formula  method  remark  binding energy of the free neutral atom to the sheet (positive if bound) [eV]
interstitial atom of H sitting inside the free-standing GaSe monolayer  rev-vdW-DF2  its spin or shape changed in this method; not checked against measurements  0.88
adatom of vanadium on free-standing monolayer 2H-WS2  hybrid DFT (HSE06)  not checked against measurements  1.08